1. InGaZnO4 (IGZO) (P2/m), tungsten dopant on an indium site adjacent to a zinc vacancy (W_In–V_Zn), with its cations ordered, on the In site with 6 O neighbours at a mean 2.19 Å, net spin 0 μB at charge +1 and 1 μB at charge 0: hybrid DFT (HSE06) (remark: such barriers missed their lab check, and real ones can be far lower) classical electron trapping barrier from configuration-coordinate potential energy curves, defect charge +1 before capture 0.12 eV, electron capture barrier from Marcus theory (initial charge state +1) 0.12 eV, hole capture barrier E_b (classical, CCD, initial charge state q = 0) 1.12 eV, E_b (Marcus), hole capture, q = 0 0.99 eV
2. reaction Pt(CH3)2(cod)(g) + (CH3)3CNH2(g) → Pt(s) + CH3C(CH2)NH2(g) + 11/2 C2H4(g), cod: 1,5-cyclooctadiene: r2SCAN+rVV10//rev-vdW-DF2 (remark: this method missed its lab check, putting depositions too far uphill) E_elec(products) − E_elec(reactants) 4.07 eV, ΔG_rxn (200 °C, each gas at 1 bar) -0.05 eV, ΔG_rxn (300 °C, each gas at 1 bar) -0.83 eV, ΔG_rxn (400 °C, each gas at 1 bar) -1.60 eV
3. α-alumina (R-3c), calcium dopant on an aluminum site adjacent to a nitrogen dopant on an oxygen site (Ca_Al–N_O), charge -1, spin 1/2, about C1 symmetry, nucleus: O with 3 Al at 1.81 to 1.93 Å and 1 Ca at 2.29 Å, 2.72 Å from the atom with the most spin: hybrid DFT (HSE06) atomic p spin population ρ_p (PAW sphere) 0.009 electrons
4. amorphous indium-zinc oxide (5:1 In:Zn), In atom (bonded to 5 O and 1 H; to 6 O without the defect; 1.94 Å from the defect) at interstitial H (charge -1; as H on metal; nearest metals In at 1.9 Å, In at 1.9 Å, In at 3.2 Å, In at 3.2 Å and In at 3.5 Å): DFT (r2SCAN) (remark: not checked against measurements; a learned potential made the glass; usually not the lowest form at this charge; includes a lasting rearrangement of the glass; without the cell's charged background, about 0.2 eV higher per unit of positive charge; with the core hole its sign may differ) initial-state chemical shift of the In 1s binding energy from its mean in the defect-free film -0.14 eV, initial-state ΔBE(In 1s) vs. the same atom without the defect 0.03 eV